## Be-doped rock-salt ZnO (4 Be replacing Zn in 16 formula units), P1, one SQS, σij = 0, pseudocubic frame with a ≤ b ≤ c
r2SCAN+rVV10 results
remark: this method missed its lab check; the rock-salt cell is probably only metastable; the rock-salt cell is far from its ideal form; functionals give different forms of the rock-salt cell
polar soft-mode frequency ωSM along a: 61 cm⁻¹
soft-mode wavenumber along b: 61 cm⁻¹
polar soft-mode frequency ωSM along c: 61 cm⁻¹
relative weight of the soft mode in the phonon part of the permittivity (E ∥ a): 0.08
fractional soft-mode contribution to ε_ion along b: 0.22
fractional soft-mode contribution to ε_ion along c: 0.41

## (0001) surface of AlN with three fluorine atoms for every four outermost aluminum atoms, C atom (in C2H5Zn; bonded to 3 H and C) of reacted ZnEt2 (split into C2H5Zn (on F) and C2H5 (on Al)), adsorbed at a surface density of 1.00 × 10¹⁴ per cm²
HSE06 ΔSCF on r2SCAN+rVV10 geometries results
remark: its lab check passed, but had no case like this; the slab has an unscreened polarization field; the slab's own field lowers the top's lines by roughly 0.55 eV against the substrate's; other products may be lower
C 1s binding energy (referenced to the vacuum level of the adsorbate-free surface, calibrated to one measured line): 289.39 eV

## reaction SiCl4* → SiCl3* + Cl* on Ni-terminated δ-Ni2Si(100) (axes b < a < c) precovered with 5.7 Cl per nm², 1.05 nm² of surface per periodic cell
RPBE//rev-vdW-DF2 results
remark: any barrier to entering the layer is left out; DFT didn't follow the whole path
transition-state energy referenced to the vapour-phase reactant: 1.57 eV

## a-In-Zn-O (cation ratio In:Zn = 5:1), In atom (with a share of the trapped electrons; neighbours O at 2.21, 2.26, 2.27 and 2.44 Å; nearest metal Zn at 2.73 Å; 2.05 Å from the defect) at an O vacancy (charge 0; the missing O was bonded to 2 In and 1 Zn; nearest metals Zn at 1.7 Å, In at 2.1 Å, In at 2.5 Å, Zn at 2.7 Å and In at 3.0 Å)
r2SCAN ΔSCF results
remark: not checked against measurements; a learned potential made the glass; it may ionize in a larger cell
indium 3d core-level binding energy minus its mean value in the film without defects: -0.45 eV

## alpha-Al2O3 (space group R-3c), Ca on Al's site next to Ca on Al's site, in its lowest form at each charge
HSE06 hybrid DFT results
remark: not checked against measurements
lowest principal value of the force dipole tensor at defect charge q = 0 (positive when it dilates the crystal): 30.8 eV
median of the three elastic dipole tensor eigenvalues for the defect with charge 0 (positive when the crystal tends to expand): 40.7 eV
largest principal value of the elastic dipole tensor in charge state 0 (positive for lattice expansion): 51.6 eV

## RuSi (space group Pm-3m), Co diffusion via vacancies, occupying the Si lattice site, associated with a missing Si atom
r2SCAN meta-GGA results
remark: a structure wasn't relaxed in its final electronic state
Bader charge on Co at the saddle point: 0.37 e
magnetic moment of Co at the transition state: 1.98 μ_B
defect relaxation volume in the saddle-point configuration: 1.3 Å³
d_min(Co-Ru) at the TS: 2.32 angstrom

## β-ZrF4(100) with one added ZrF4 unit, ligand transfer F* + TiCl4 → Cl* + TiFCl3, which hands Cl to the added Zr atom (originally bonded to 6 F; already with 1 Cl in place of as many F), simulation cell with a 1.54 nm² cross-section parallel to the surface
HSE06-D3(BJ)//r2SCAN+rVV10 results
remark: not checked against measurements
E_ads before reaction (negative = bound): -1.01 eV
energy of reaction between the separated reactants and the separated products: 0.06 eV
energy of reaction from the isolated reactants to the adsorbed products, without desorption: -0.95 eV
E_des of the gaseous product: 1.00 eV

## amorphous multicomponent oxide with In, Ga and Zn cations in a mole ratio of 1:3:2, O atom (bonded to 1 In, 2 Ga and 1 Zn; 2.70 Å from the defect) at an O vacancy (charge 0; the missing O was bonded to 1 In and 2 Ga; nearest metals Ga at 1.6 Å, Ga at 1.8 Å, In at 2.5 Å, Ga at 3.0 Å and Zn at 3.2 Å)
r2SCAN meta-GGA results
remark: such values missed their lab check; a learned potential made the glass
oxygen-17 quadrupolar coupling C_Q: -2.82 MHz
quadrupolar asymmetry: 0.56